DFT results

4H-SiC (space group P63mc), Mg on Si's site next to interstitial H, 4H polytype, charge 0, C1 but nearly Cs symmetry by RPBE at r2SCAN's lattice → H-C bond distance at the defect in the 96-site cell with one k-point 1.099 Å
gas-phase dissociative ionization e⁻ + IrMeCl2 → IrCl2⁺ + CH3 + 2 e⁻ by ωB97M-V//ωB97X-D3(BJ) (remark: not checked against measurements) → minimum energy thermochemically required for the reaction at 0 K 12.32 eV